First-principles data

Task: estimate the DFT-PBE result for Ag2MnV3O8 (R3m) (remark: not the ground state).
Answer: density 5.513 g/cm³, mean distance to the nearest neighbour 1.990 Å, lattice constant a 5.789 Å, lattice constant c 17.17 Å and mean distance from the Ag site to its first shell of neighbours 2.370 Å

Task: estimate the DFT-PBE result for Mg3ZnO4 (R-3m).
Answer: density 4.313 g/cm³, mean distance to the nearest neighbour 2.127 Å, lattice constant a 3.022 Å, lattice constant c 29.55 Å and shortest distance from Zn to another atom 2.166 Å

Q: What does DFT (r2SCAN) give for MgSnSb2 (R3m)?
A: The density is 4.608 g/cm³, the mean distance to the nearest neighbour is 2.794 Å, the lattice constant a is 4.638 Å and the mean distance from the Sb site to its 4 nearest neighbours is 2.840 Å.

Q: What does DFT (LDA) give for Ga3P2As (P3m1)?
A: The density is 4.704 g/cm³, the mean distance to the nearest neighbour is 2.347 Å, the lattice constant a is 3.862 Å, the lattice constant c is 9.458 Å and the mean distance from the Ga site to its 4 nearest neighbours is 2.365 Å.

Task: estimate the DFT-PBE result for Fe7Ni (Im-3m) (uniaxial strain ε = -1.5% along [110]).
Answer: density 8.127 g/cm³, mean distance to the nearest neighbour 2.450 Å, shortest distance from Fe to its first shell of neighbours 2.450 Å, longest distance from Fe to its first shell of neighbours 2.474 Å and mean transverse strain 0.450 %

Q: What does DFT-PBE give for Co2NiSi3 (P-3m1)?
A: The density is 6.624 g/cm³, the mean distance to the nearest neighbour is 2.400 Å, the lattice constant a is 3.940 Å, the lattice constant c is 4.864 Å and the mean distance from the Si site to its 8 nearest neighbours is 2.419 Å.

Q: What does DFT-PBEsol give for GeGa2Te4 (I-4m2)?
A: The density is 6.487 g/cm³, the mean distance to the nearest neighbour is 2.783 Å, the lattice constant a is 5.739 Å, the lattice constant c is 11.23 Å and the mean distance from the Ga site to its 6 nearest neighbours is 2.838 Å.

Q: What does DFT-PBE give for Sn3Si2 (R3m)?
A: The density is 4.629 g/cm³, the mean distance to the nearest neighbour is 2.621 Å, the lattice constant a is 4.355 Å, the lattice constant c is 54.02 Å and the mean distance from the Sn site to its 4 nearest neighbours is 2.747 Å.

In the lab, RuS2 (laurite, Pa-3) shows a density of 6.26 g/cm³ (298 K, X-ray cell volume).
Q: What does DFT-PBEsol give for RuS2 (Pnnm)?
A: The density is 6.102 g/cm³, the mean distance to the nearest neighbour is 2.266 Å, the lattice constant a is 4.508 Å, the lattice constant b is 5.601 Å, the lattice constant c is 3.561 Å and the mean distance from the Ru site to its 6 nearest neighbours is 2.328 Å.

Experiment gives PdTe2 (Cd(OH)2 (C6) type, P-3m1) a density of 8.3 g/cm³ (single crystal, X-ray density).
Q: What does DFT-PBE give for PdTe2 (Pa-3)?
A: The density is 8.050 g/cm³, the mean distance to the nearest neighbour is 2.762 Å, the lattice constant a is 6.682 Å and the mean distance from the Te site to its 4 nearest neighbours is 2.820 Å.

Q: What does DFT (LDA) give for CrMoO6 (P42_12)?
A: The density is 4.086 g/cm³, the mean distance to the nearest neighbour is 1.726 Å, the lattice constant a is 4.927 Å, the lattice constant c is 8.169 Å and the mean distance from the Cr site to its 5 nearest neighbours is 1.738 Å.

Q: What does DFT-PBE give for GaAlO3 (R3)?
A: The density is 5.105 g/cm³, the mean distance to the nearest neighbour is 1.904 Å, the lattice constant a is 4.939 Å and the lattice constant c is 26.74 Å.